Computed values

Calculations on Y-doped wurtzite AlN with Y on 8.33% of cation sites ((0001) film at +1% biaxial strain, one quasi-random Al44Y4N48 cell, uniform polarization reversal through the layered hexagonal structure) with PBEsol yield a switched charge density along c divided by two (Ps) of 120.5 μC/cm2.